Calculated properties

crystal	space group	case	theory	result
B2 GaCo	-	(111) surface plane, top layer half a layer of Co, then Ga	r²SCAN	outward shift δz of outer Co atoms with respect to mid-slab -0.28 Å
Pd4Zr3	R-3, No. 148	(10-11) surface plane, top layer half a layer of Pd, then Pd and Zr	r²SCAN	outward shift δz of outer Pd atoms with respect to mid-slab -0.38 Å
SrBa2O3	Fddd, No. 70	(102) surface plane, top layer BaSrO2, then Ba2O2	r²SCAN	outward shift δz of outer O atoms with respect to mid-slab -0.13 Å; outward shift δz of outer Ba atoms with respect to mid-slab 0.03 Å; outward shift δz of outer Sr atoms with respect to mid-slab -0.13 Å
double perovskite IrZnLa2O6	-	(010) surface plane, top layer half a layer of O, then half a layer of O, La, O, ZnIr, O, La, 2 O, 2 O and La	r²SCAN	outward shift δz of outer O atoms with respect to mid-slab -0.15 Å
Co2HoSi2	I4/mmm, No. 139	(103) surface plane, top layer Co, then Si	r²SCAN	outward shift δz of outer Co atoms with respect to mid-slab -0.26 Å
molybdenum triboride (MoB3)	R-3m, No. 166	(01-12) surface plane, top layer half a layer of B, then MoB2	r²SCAN	outward shift δz of outer B atoms with respect to mid-slab -0.07 Å
Ag2NiO2	C2/m	(110) surface, ending in O over Ag	r²SCAN	outward shift δz of outer O atoms with respect to mid-slab -0.05 Å
Sn2AgLa2	C2/m, No. 12	(20-1) surface plane, top layer La, then Sn, La and Sn	r²SCAN	outward shift δz of outer La atoms with respect to mid-slab -0.24 Å